At the one-shot HSE06 on r2SCAN+rVV10 orbitals and geometries level, a free-standing (001) slab of tetragonal (P42/nmc) HfO2 with 6 cation layers (indexed on a 3.6 × 3.6 × 5.2 Å cell, at +1.5% biaxial strain, bare) (remark: not checked against measurements; it may have no barrier to the lower form; only metastable; the k-mesh can miss a band edge) shows an Eea relative to the bulk conduction-band edge (mean of both sides) of 2.56 eV.
According to one-shot HSE06 on r2SCAN+rVV10 orbitals and geometries, a slab model of the antipolar orthorhombic Pbca Hf0.5Zr0.5O2 (100) surface (free-standing, 6 cation layers) (indexed on a 10.0 × 5.2 × 5.1 Å cell, Hf and Zr in alternate planes, with 2 × (O replaced by NH) on each face per 27 Å² cell) (remark: not checked against measurements; sensitive to the arrangement of H; the k-mesh can miss a band edge) has an Eea relative to the bulk conduction-band edge (mean of both sides) of 1.35 eV.
According to HSE06 on r2SCAN+rVV10 geometries, a free-standing ZrO2 slab (parent phase: monoclinic P21/c, orientation: (111), cation layers: 3) (in-plane lattice relaxed, with areas as cut, bare) (remark: not checked against measurements; the k-mesh can miss a band edge) has an Eea relative to the bulk conduction-band edge (mean of both sides) of 2.71 eV.
According to r2SCAN+rVV10, a free-standing (110) film of 4 cation layers cut from rutile (P42/mnm) TiO2 (2×1 cell, with 2 H2O taken up on each face per 38 Å² cell) (remark: not checked against measurements; sensitive to the arrangement of H; the k-mesh can miss a band edge) has an Eea relative to the bulk conduction-band edge (mean of both sides) of 3.99 eV.